Computed values

1. an O vacancy near the interface of amorphous HfO2 on amorphous InGaZn4O7, 4.0 Å into the amorphous InGaZn4O7 from interface 2, at a site bonded to 1 Ga + 2 Zn: HSE06 (remark: one site in one model; one charge is only metastable; the glass itself may hold the carrier; includes a wider rearrangement of the stack; not converged with the cell's size; a lower structure may be missing; this method missed its lab check; includes rebonding) vertical CTL (+1 → +2) referenced to the VBM of a-InGaZn4O7 0.89 eV, ionic relaxation energy in charge state +2 after a vertical transition from charge state +1 2.31 eV, configuration-coordinate difference ΔQ between the +2 and +1 charge states 30.0 amu^½ Å
2. extra O atom at an interstitial site near the amorphous Al2O3/amorphous InGaZn4O7 interface, z = 5.4 Å into a-Al2O3 (z = 0 at interface 2), nearest bonded atoms 1 O at q = +2 and 4 Al at q = -2: HSE06 (remark: one site in one model; a metastable level; the glass itself may hold the carrier; this method missed its lab check; includes rebonding) vertical CTL (+2 → +1) referenced to the VBM of a-InGaZn4O7 3.07 eV, ionic relaxation energy in charge state +1 after a vertical transition from charge state +2 2.15 eV, configuration-coordinate difference ΔQ between the +2 and +1 charge states 6.7 amu^½ Å